DFT results

rock-salt InN [Fm-3m], (001) surface, 9.3 Å film; DFT-PBEsol; surface energy 0.93 J/m2
PtAg3 [Pm-3m], (111) surface, 6.9 Å film; DFT-PBEsol; surface energy 1.19 J/m2
Ta2VSi6 (001) surface [C222, orthorhombic], 6.5 Å film; PET-MAD-S 1.6 (machine-learned potential); surface energy 2.38 J/m2
SnGeO4 [Cmmm], (010) surface, 6.6 Å film; PW91 (remark: doubtful: it includes the strain energy of another functional's geometry); surface energy 0.79 J/m2
cubic Na3Bi (110) surface, 16.1 Å film; PET-OMAD-S (machine-learned potential); surface energy 0.33 J/m2
Ga3AlP3As (010) surface [Cm, monoclinic], 9.8 Å film; DFT-PBE; surface energy 0.72 J/m2
PdNiGe2 (010) surface [P2_1/m, monoclinic], 3.6 Å film; PW91 (remark: doubtful: it includes the strain energy of another functional's geometry); surface energy 0.96 J/m2
Ba2OS [P3m1], (11-20) surface, 4.6 Å film; PET-OMAD-S (machine-learned potential); surface energy 0.24 J/m2
LiFeO2 (001) surface [I4_1/amd, tetragonal], 8.1 Å film; DFT-PBEsol; surface energy 0.66 J/m2
Ga2Al3As2Sb3 (010) surface [Cm, monoclinic], 8.5 Å film; PW91 (remark: doubtful: it includes the strain energy of another functional's geometry); surface energy 0.57 J/m2
orthorhombic NiGe [Pnma], (010) surface, 6.9 Å film; DFT-PBEsol; surface energy 1.73 J/m2
antifluorite Na2Se [Fm-3m], (110) surface, 14.5 Å film; DFT (LDA); surface energy 0.46 J/m2